1. KGeON (Pca21), (120) surface, ending in K (out of KGe) over O, N, Ge (out of KGe) and K, from the bulk band edges: HSE06 conduction band minimum below the vacuum level 0.32 eV